First-principles data

crystal & space group & case & method & remark & result & experiment \\
\hline
alpha-quartz SiO2 & P3221 & As on Si's site & the study of a defect (r2SCAN, against HSE06's band edges) & - & energy of formation of the defect with the Fermi energy at the gap centre, in the growth limit that favours it 1.63 eV & - \\
tetragonal LiNiO$_4$V & P4$_3$22, #95 & - & r2SCAN+U & the magnetic order is undecided & magnetic moment per atom 0.29 Bohr magnetons per atom & - \\
monoclinic Ni$_3$RhSi$_4$ & Pm, #6 & - & r²SCAN & - & ρ$_{ph}$(300 K) along the best-conducting direction (r2SCAN) 20.21 micro-ohm cm; ratio of the largest to the smallest principal resistivity calculated with r2SCAN 3.70; Ziman resistivity ρ$_e$-ph at T = 77 K (r²SCAN) 8.08 micro-ohm cm; r2SCAN relative temperature coefficient of the electron-phonon resistivity, d(ln ρ)/dT, at 300 K 0.348 % per K; electron transport lifetime τ$_{tr}$ at 300 K (Drude model, r2SCAN) 7.2 fs; intraband plasma energy at the r2SCAN level 4.26 eV & - \\
ilmenite-type O$_3$TiZn & R$\bar{3}$, #148 & - & HSEsol & - & calculated energy band gap 4.84 eV & band gap = 3.1 eV \\
hexagonal Mo$_6$SrTe$_6$ & P$\bar{6}$, #174 & - & r²SCAN & - & calculated density 6.75 g/cm^3; signed distance to the hull of all other phases (positive above) -31 meV/atom; cohesive energy 4.33 eV atom⁻¹ & - \\
Y5AuTe4 & P-1 & - & r²SCAN & - & calculated density 6.56 g/cm^3; signed distance to the hull of all other phases (positive above) 3 meV/atom; cohesive energy 4.78 eV atom⁻¹; total density of states (TDOS) at E$_F$ 0.34 per eV per atom & - \\
tetragonal Al$_2$CuV & P4/mmm, #123 & - & r²SCAN & - & formation energy from the elements -0.31 eV atom⁻¹ & - \\
tetragonal AlSi$_2$Zr$_2$(201) & P4/mbm, #127 & - & r²SCAN & - & WF 4.21 eV & - \\
monoclinic Nb$_2$Ta$_2$Ti & C2/m, #12 & - & r²SCAN & - & volume 17.8 Å^3/atom & - \\
orthorhombic B$_3$BrO$_{10}$Pb$_6$(110) & Pbcm, #57 & - & r2SCAN+rVV10 & - & E$_{surf}$ 0.41 J m⁻² & - \\
orthorhombic CuPd$_2$Ta & Pmmn, #59 & - & r²SCAN & - & formation energy from the elements -0.32 eV atom⁻¹ & - \\
monoclinic Cd$_2$Te$_3$Zn & Cc, #9 & - & the study of doping limits (r2SCAN+rVV10, against HSE06's band edges) & - & E$_{CBM}$ − E$_{pin}$ for n-type doping -0.04 eV; p-type doping limit above the VBM -0.38 eV; min(n-type doping limit below CBM, p-type doping limit above VBM) -0.38 eV & - \\
hexagonal AsLaNi & P6$_3$/mmc, #194 & - & r2SCAN+rVV10 & - & magnetic moment per atom 0.00 Bohr magnetons per atom & - \\
triclinic Ag$_2$HgSe$_3$SiTe & P1, #1 & - & G0W0 with spin-orbit coupling & - & calculated energy band gap 1.62 eV & - \\
monoclinic ordered Ta$_{0.5}$Nb$_{0.5}$O$_2$ & C2/m, #12 & Fe$_{\mathrm{i}}$ & the study of a defect (r2SCAN, against HSE06's band edges) & - & energy of formation of the defect with the Fermi energy at the gap centre, in the growth limit that favours it 3.08 eV; interstitial formation energy at mid-gap (elemental reference) 3.08 eV & - \\
SrCu2GeS4 & I-42m & - & HSE06 & - & calculated energy band gap 2.10 eV & SrCu2GeS4 (trigonal): band gap = 2.8 eV \\
CsPrSe2 & R-3m & - & r2SCAN+rVV10 & - & hydrogenic donor binding energy 71.2 meV; hydrogenic donor radius 8.6 Å; static relative permittivity ε$_r$ screening a point charge 12.3 & - \\
triclinic K$_2$Mo$_6$O$_{24}$SrTh$_2$ & P$\bar{1}$, #2 & Cu$_{\mathrm{Sr}}$ & the study of a defect (r2SCAN, against HSE06's band edges) & - & energy of formation of the defect with the Fermi energy at the gap centre, in the growth limit that favours it 0.56 eV & - \\
orthorhombic CuGd$_3$O$_6$(221) & Cmc2$_1$, #36 & - & r2SCAN+U & - & E$_{surf}$ 0.97 J m⁻² & - \\
cubic NiSi$_{32}$ & I$\bar{4}$3m, #217 & spin-unpolarized & r2SCAN+rVV10 & - & formation energy from the elements 0.03 eV atom⁻¹ & - \\
tetragonal ordered Rb$_{0.75}$Na$_{0.25}$O$_2$ & I$\bar{4}$2m, #121 & - & r2SCAN+rVV10 & - & magnetic moment per atom 0.00 Bohr magnetons per atom & - \\
tetragonal Al$_4$Nb$_2$Sc(112) & I4/mmm, #139 & - & PBEsol & - & WF 4.12 eV & - \\
orthorhombic In$_4$LaNi(112) & Cmcm, #63 & - & r²SCAN & - & non-dissociative H$_2$S adsorption energy with the r2SCAN functional -0.94 eV & - \\
orthorhombic Cs$_2$S$_3$ & Cmc2$_1$, #36 & - & HSE06 & - & calculated energy band gap 2.46 eV & - \\